DFT results

Formula & Space group & Case & Functional & Result \\
\hline
Ca2PbS3 & P-3m1 & - & r2SCAN & optical dielectric constant calculated with r2SCAN 6.02 \\
Pb2BiIn3S8 & C2/m & - & r2SCAN & mean atomic volume 25.4 Å^3/atom \\
PtPdS2 & Pmmm, orthorhombic & (1 0 1) facet & r2SCAN & ionization energy 5.61 eV \\
ScBiTe & P4/nmm, tetragonal & - & r2SCAN+rVV10 & incompressibility 47 GPa \\